DFT results

When LiSrAs in P4/nmm is calculated with DFT (r2SCAN), the calculated bandgap is 1.23 eV.